DFT results

r2SCAN+rVV10 gives the Cu monomer on Mo(110) with a quarter of the first-layer atoms replaced by Zn (remark: the added element's arrangement is assumed) a distance to the closest Zn atom at the transition state for the easiest surface hop of 2.34 angstrom, a vertical distance above the clean surface's outermost atom at the saddle of the minimum-barrier hop of 1.73 angstrom, a Bader charge at the saddle point of the lowest-barrier hop of -0.19 e and an abs(μ_spin) on the adatom (Hirshfeld, easiest-hop saddle) of 0.00 μB.

r2SCAN+rVV10 predicts that the Cu monomer on Ta(110) with a quarter of the first-layer atoms replaced by Zn (remark: the added element's arrangement is assumed) has a shortest distance to an Zn atom at the most stable adsorption site of 2.40 angstrom, an adatom height at the lowest-energy site, relative to the outermost atom of the clean surface of 1.58 angstrom, a net atomic charge from Bader analysis at the most stable site of -0.44 e and an absolute Hirshfeld spin moment of the adatom at its most stable site of 0.00 μB.

r2SCAN+rVV10 gives a single Ru adatom on one layer of pseudomorphic Zn on Cu(111) (remark: the adatom is metastable, as it's lower once it enters or rearranges the surface; functionals disagree on its spin; the added element's arrangement is assumed) a shortest distance to an Zn atom at the most stable adsorption site of 2.28 angstrom, an adatom height at the lowest-energy site, relative to the outermost atom of the clean surface of 1.64 angstrom, a net atomic charge from Bader analysis at the most stable site of -0.38 e and an absolute Hirshfeld spin moment of the adatom at its most stable site of 1.05 μB.